| Compound | System | Theory | Remark | Hafnium-177 hyperfine interaction tensor eigenvalue closest to zero [MHz] | ¹⁷⁷Hf A-tensor eigenvalue of intermediate magnitude [MHz] | Largest-magnitude principal value of the ¹⁷⁷Hf hyperfine tensor [MHz] |
|---|---|---|---|---|---|---|
| baddeleyite-type hafnia | N substituting for O paired with Ti substituting for Hf, charge 0, spin 1/2, on the O site with 3 Hf at a mean 2.08 Å, about C1 symmetry, nucleus: Hf with 6 O at 2.04 to 2.24 Å and 1 N at 2.16 Å, 2.16 Å from the atom with the most spin | hybrid DFT (HSE06) | hardly checked against measurements for such a metal; this charge is never the stable one; the isotropic part lacks core polarization | -15.9 | -19.2 | -20.2 |
| zinc blende gallium(III) arsenide | Hf substituting for Ga, charge 0, spin 1/2, about D2 symmetry, nucleus: Hf with 4 As at 2.58 to 2.59 Å, part of the defect and with the most spin | hybrid DFT (HSE06) | hardly checked against measurements for such a metal; the orbital term is left out, and may be large; the isotropic part lacks core polarization | -4.87 | 14.2 | -23.1 |